Computed values

A Sb_Sn center in Sn3NiPd2Sc3 [P31m] (substitution level 1/9) was studied in PBEsol, where its density of states within about 0.4 eV of the Fermi energy equals 0.418 states/eV per atom.
Within PBEsol, a neutral V_O center (site 1 of 4) in TiW2HfO8 [Imm2] (36 atoms per supercell) (remark: doubtful: the cell isn't fully relaxed) is found to have a density of states within about 0.4 eV of the Fermi energy of 0.407 states/eV per atom.
TaNb4TiC6 [P1] was studied in r²SCAN, where its density of states within about 0.4 eV of the Fermi energy equals 0.323 states/eV per atom.
An Al_Ni center (9-fold site) in ZnNiGd [P31m] (substitution level 1/9) was studied in HSEsol, where its density of states within about 0.4 eV of the Fermi energy equals 0.528 states/eV per atom, its spin polarisation in the vicinity of the Fermi level equals 6.35 %, its net spin magnetization integrated over the cell equals 66.52 μ_B and its largest local magnetic moment (spin contribution) equals 7.167 μ_B.
Within LDA, a neutral Sn_Sb center in SnAg2SbTe4 [P2/m] (32 atoms per supercell) is found to have a density of states within about 0.4 eV of the Fermi energy of 0.359 states/eV per atom.
Within PBEsol, a Bi_Ti center in NbTiK2O6 [P4mm] (substitution level 1/4) is found to have a density of states within about 0.4 eV of the Fermi energy of 0.405 states/eV per atom, a spin polarisation in the vicinity of the Fermi level of -23.64 %, a net spin magnetization integrated over the cell of 2.192 μ_B and a largest local magnetic moment (spin contribution) of 0.275 μ_B.
A Ti_Zr center (13-fold site) in Bi2RuZr6 [P31m] (substitution level 1/18) was studied in PBEsol, where its density of states within about 0.4 eV of the Fermi energy equals 0.939 states/eV per atom.
Within WC, ordered In0.5Ga0.5 [Cmmm] is found to have a density of states within about 0.4 eV of the Fermi energy of 0.427 states/eV per atom.
Within r²SCAN, a neutral V_Ni center (next to 3 Ge and 3 Ni) in Ni4Sr2GeSi [P-3m1] (32 atoms per supercell) is found to have a density of states within about 0.4 eV of the Fermi energy of 0.560 states/eV per atom.
Within HSE06, a Sb_Cr center in Al2GaCr [I4/mmm] (substitution level 1/8) is found to have a density of states within about 0.4 eV of the Fermi energy of 0.265 states/eV per atom, a spin polarisation in the vicinity of the Fermi level of 0.39 %, a net spin magnetization integrated over the cell of 3.079 μ_B and a largest local magnetic moment (spin contribution) of 3.679 μ_B.
Within BEEF-vdW, GaTi2N MAX phase is found to have a density of states within about 0.4 eV of the Fermi energy of 0.448 states/eV per atom.
A Nb_Ta center in Mo5Ta4 [I4/mmm] (substitution level 1/12) was studied in OFR2, where its density of states within about 0.4 eV of the Fermi energy equals 0.688 states/eV per atom.
Within r²SCAN, Ba3Au4Al4 [I-42m] is found to have a density of states within about 0.4 eV of the Fermi energy of 0.629 states/eV per atom.
Within HSE06, a neutral N vacancy (site 1 of 4) in Ti4Nb3N7 [C2/m] (42-atom cell) is found to have a density of states within about 0.4 eV of the Fermi energy of 0.320 states/eV per atom.
Within PBEsol, a neutral V_Se center in Bi2PtSe [R-3m] (28 atoms per supercell) is found to have a density of states within about 0.4 eV of the Fermi energy of 0.489 states/eV per atom.
In substituting for Au (site 2 of 2) in TaAu4 [C2/m] (1 in 24) was studied in TM, where its density of states within about 0.4 eV of the Fermi energy equals 0.635 states/eV per atom.
Measurements on Fe3O4 (Fd-3m) find an ordered moment of 3.82 μB (single crystal, for Fe, 298 K, A (tetrahedral) site, 1.2% Ti, room temperature uncertain). ferrosoferric oxide (Fe3O4) [I4_1/amd] was studied in LDA, where its density of states within about 0.4 eV of the Fermi energy equals 1.227 states/eV per atom, its spin polarisation in the vicinity of the Fermi level equals -21.13 % and its largest local magnetic moment (spin contribution) equals 3.684 μ_B.
Ir3Ti [P6_3/mmc] was studied in AM05, where its density of states within about 0.4 eV of the Fermi energy equals 0.859 states/eV per atom.
A Ni_Si center (site 8 of 8) in Ti3W2Hf3Si8 [Pm] (substitution level 1/16) was studied in HSE06 (remark: doubtful: this method may have relaxed the cell to another structure than the given one), where its density of states within about 0.4 eV of the Fermi energy equals 0.316 states/eV per atom.
As substituting for V in B2 VRu [Pm-3m] (1 in 16) was studied in r²SCAN, where its density of states within about 0.4 eV of the Fermi energy equals 0.957 states/eV per atom, its spin polarisation in the vicinity of the Fermi level equals 55.96 %, its net spin magnetization integrated over the cell equals 11.29 μ_B and its largest local magnetic moment (spin contribution) equals 1.111 μ_B.
Sn substituting for Nb (3-fold site) in Nb2CuCS2 [P3m1] (1 in 8) was studied in HISS, where its density of states within about 0.4 eV of the Fermi energy equals 0.133 states/eV per atom.
A neutral V_N center (site 2 of 2) in CrCa3N3 [Cmcm] (28 atoms per supercell) was studied in TASK, where its density of states within about 0.4 eV of the Fermi energy equals 0.210 states/eV per atom, its spin polarisation in the vicinity of the Fermi level equals 46.55 % and its net spin magnetization integrated over the cell equals 4.982 μ_B.
CrRu3 [P63/mmc] was studied in rev-vdW-DF2, where its density of states within about 0.4 eV of the Fermi energy equals 1.076 states/eV per atom.
Within LDA, an Ir_Pt center in sudovikovite (platinum diselenide) (substitution level 1/18) is found to have a density of states within about 0.4 eV of the Fermi energy of 0.239 states/eV per atom.